Simulation summary

crystal, case, method, remark, result
"Si(100)-(2×1), with one Br on each dimer atom", "etch step (*Si)2SiBr2 + Br(g) → (*Si)SiBr3 + *Si• (Br• breaking the Si-Si back bond; once the site has reacted with 1 Br2), 1.18 nm² cell", r2SCAN+rVV10, includes the strain of a crowded layer; its electronic state is in doubt; one ligand starts as a bridge to another atom; other bonds change too; the saddle covers only part of the step, zero-point correction to the activation barrier (from the adsorbed state) -0.01 eV
α-cristobalite SiO2(101) with 4.9 single silanols per nm², "reaction O-HfCl3* + MeOH → O-HfCl2(OMe)* + HCl (co-reactant's ligand exchange; following O-H* + HfCl4 → O-HfCl3* + HCl; the grafted Hf is bonded to one O and one OH of the surface), 1.63 nm² cell", r2SCAN+rVV10, -, zero-point correction to the activation barrier (from the adsorbed state) -0.12 eV; zero-point correction to the transition-state energy (relative to the separated reactants) -0.04 eV; zero-point correction to the adsorption energy before reaction 0.08 eV; zero-point correction to the reaction energy (from the separated reactants to the separated products) -0.11 eV